First-principles data

gas-phase reaction GaFBr⁻ → GaBr⁻ + F by ωB97M-V//ωB97X-D3(BJ) (remark: not checked against measurements) → dissociation energy at 0 K 5.88 eV
CH3OH on Ru(10-15) precovered with 1.8 ethylbenzene molecules per nm², 1.69 nm² cell, PhEt: ethylbenzene by rev-vdW-DF2 → shortest bond from adsorbate O to surface Ru 2.35 Å, C-H bond length within the adsorbate 1.10 Å, C-O bond length within the adsorbate 1.44 Å, O-H bond length within the adsorbate 0.99 Å
a shorted capacitor of polar (Pca21) Hf0.5Zr0.5O2 (001) between Ti-ended TiN(111) electrodes, 8 cation planes thick, ordered alloy, rock-salt TiN strained to fit the film, abrupt single-domain model, polarization counted from cubic fluorite, polarized from bottom to top, with one O vacancy between cation planes 6 and 7 from the bottom, on a site that is threefold in the bulk, one per 79 Å², neutral cell by PBEsol on r2SCAN+rVV10 geometries (remark: not checked against measurements; the film became distorted at an interface) → vacancy formation energy (relative to O2 at 0 K, uncorrected) 6.02 eV
the aqueous equilibrium [Si(C6H4O2)(OH)3]⁻ + C6H6O2 ⇌ [Si(C6H4O2)2(OH)]⁻ + 2 H2O, ligand, in any protonation state: catecholate by r2SCAN-D4/SMD//B3LYP-D4 with 12 explicit outer waters (remark: not checked against measurements, and ωB97M-V/SMD's mean absolute error on binding constants is 1.8 log units) → log10 of the equilibrium constant at 25 °C 2.3
α-aluminum oxide (R-3c), substitutional zirconium impurity at the aluminum site, charge -1, spin 1, about C3 symmetry, nucleus: O with 3 Al at 1.81 to 1.97 Å and 1 Zr at 2.23 Å, 2.23 Å from the atom with the most spin, mean of 3 alike by hybrid DFT (HSE06) → principal ¹⁷O hyperfine value (smallest in size) 0.11 MHz, principal ¹⁷O hyperfine value (middle in size) -1.54 MHz, principal ¹⁷O hyperfine value (largest in size) -3.85 MHz, core-polarization part of the isotropic ¹⁷O hyperfine coupling 0.49 MHz
fluorine interstitial (F_i) in a-In-Ga-Zn-O with In:Ga:Zn = 2:3:1, at a site where it rests at charge -1 as a fluoride ion, with F bonded to Zn at 2.10 Å, In at 2.18 Å, In at 2.55 Å, In at 2.63 Å, Fermi level at the conduction band minimum, against ½F2 by DFT (r2SCAN) (remark: a learned potential made the glass; not checked against measurements; one site in one model) → formation energy (charge -1) -3.29 eV
a-Ta2O5 (4.7 OH/nm²), reaction O-[C3H9Si]* + HfCl4 → O-HfCl3* + [C3H9Si]Cl at a full inhibitor layer of (dimethylamino)trimethylsilane (bound by SiMe3(NMe2) + H* → SiC3H9* + C2H7N; 3.9 per nm²), 10 Pa gas pressure, 1.27 nm² cell by transition-state theory on ωB97M-V//r2SCAN+rVV10 (remark: not checked against measurements; a higher saddle may lie on the way; one patch of a glass that a learned potential made; the slab has a lower form; with estimated vibrations) → log10 of the net rate per site in s⁻¹, ignoring competing reactions (150 °C) -24.8, log10 of the net rate per site in s⁻¹, ignoring competing reactions (250 °C) -20.1, log10 of the net rate per site in s⁻¹, ignoring competing reactions (350 °C) -17.0
gas-phase formation of Ti(SiH3)Cl3 and CH4 from Ti(CH3)Cl3 and SiH4 by silylation by PBE0-D3(BJ)//ωB97X-D3(BJ) (remark: not checked against measurements) → reaction enthalpy at 298 K -5.8 kJ/mol
am-InGaZnO4, O atom (bonded to 1 In, 1 Ga and 2 Zn; 3.01 Å from the defect) at an O vacancy holding one H (charge -1; as H on metal; the missing O was bonded to 1 In, 1 Ga and 1 Zn; nearest metals Ga at 1.8 Å, Zn at 2.1 Å, In at 2.6 Å, Zn at 2.7 Å and Zn at 3.3 Å) by LAK on r2SCAN geometries (remark: such values missed their lab check; a learned potential made the glass; it may ionize in a larger cell; metals trap two of the electrons, and in HSE06 such forms are almost never as stable as charge +1; includes a lasting rearrangement of the glass) → quadrupole coupling C_Q of ¹⁷O -2.40 MHz
freestanding (111)-oriented ZrO2 thin film 5 cation layers thick, cut from the ferroelectric orthorhombic Pca2_1 phase, polar axis along c, 1 HCl adsorbed on each surface per 46 Å² cell by one-shot HSE06 on r2SCAN+rVV10 orbitals and geometries (remark: not checked against measurements; it may have no barrier to the lower form; sensitive to the arrangement of H; only metastable) → change in ionisation energy from the bare film (from the bulk band edge, mean of both faces) 0.25 eV
gaseous CrBr3, name: chromium tribromide by ωB97X-D3(BJ) → Hirshfeld charge on the Cr atom 0.47 e, Hirshfeld charge on each Br atom -0.16 e, Hirshfeld spin population on the Cr atom 3.02, Hirshfeld spin population on each Br atom -0.01
amorphous TiO2 with 4.1 OH per nm², reaction O-H* + MoO2(acac)2 → O-MoO2(acac)* + Hacac (MoO2(acac)2 = bis(acetylacetonato)dioxomolybdenum), 1.46 nm² cell, gas at 10 Pa by transition-state theory on HSE06-D3(BJ)//r2SCAN+rVV10 (remark: not checked against measurements; a lower, reacted state exists; one patch of a glass that a learned potential made; with estimated vibrations) → Arrhenius activation energy of desorption of the gaseous product (250 °C) 0.72 eV, log10 of the rate constant of desorption of the gaseous product in s⁻¹ (250 °C) 11.0